Simulation summary

| compound | space group | system | functional | remark | result |
|---|---|---|---|---|---|
| Sn4Bi2Se7 | C2/m | valence-band holes | HSE06 with spin–orbit coupling | - | thermoelectric power at 600 K and a carrier density of 1e+20 cm⁻³ 2 μV K⁻¹ |
| Ni2Eu2Br | P-6m2 | - | r²SCAN | - | average Bader charge of Eu 1.27 e; average Bader charge of Ni -0.84 e; average Bader charge of Br -0.86 e |
| Ti2Fe2Ni2GaAl | P-4m2 | - | r2SCAN with spin–orbit coupling | - | orbital contribution to the Fe magnetic moment with spins oriented along the c axis 0.024 μ_B; orbital moment μL of Fe for spins parallel to the a axis 0.026 μ_B |
| Th2S3 | Pnma | - | r²SCAN | - | T_Curie 17 K; mean-field ordering temperature 21 K; paramagnetic Curie temperature θp 20 K; width of the magnon spectrum 93 meV; spin-wave stiffness constant D 424 meV Å²; exchange stiffness parameter 0.41 pJ/m |
| In3PtCa3Si2 | P-62m | - | r²SCAN | - | Vzz(Pt) 10.0 ×10²¹ V/m²; Pt-site field-gradient asymmetry parameter 0.00 |
| SnAg3P7 | P2_1/m | - | r2SCAN with spin–orbit coupling | The undoped crystal's own electrons and holes change the coefficient by 10 μV/K or more up to 10¹⁸ per cm³ at 600 K and up to 10¹⁹ at 900 K, and the second set's often at heavier doping and lower temperature too. Those values hang on the gap, and on giving electrons and holes the same relaxation time. r2SCAN usually makes a gap too narrow. HSE06 gives these bands a gap of 1.09 eV | Seebeck coefficient at zero doping and T = 300 K -277 μV K⁻¹ |
| InAgSeS | I2_12_12_1 | - | GW (G0W0@r2SCAN) | - | calculated minimum direct energy gap 1.44 eV; calculated Eg^SOC 1.42 eV; calculated min. direct gap (incl. SOC) 1.42 eV |
| Ir2Ni3Fe2 | C2/m | Ir-193 Moessbauer spectrometry | r²SCAN | - | Ir quadrupole splitting -0.65 mm/s; Vzz(Ir) -4.19 ×10²¹ V/m²; Ir-site field-gradient asymmetry parameter 0.06 |